Calculated properties

Within r2SCAN+rVV10, Lu-doped m-HfO2 (P21/c), 6.25 cat% Lu, with 1.56% compensating O vacancies (ε_xx = ε_yy = 0% referred to the polar phase's (111) plane, this phase's own lowest-energy orientation, one SQS realization, Hf30Lu2O63) (remark: the monoclinic phase is strongly distorted) is found to have a mean Born effective charge of Lu of 3.85 e, a mean Born effective charge of Hf of 5.16 e and a mean Born effective charge of O of -2.58 e.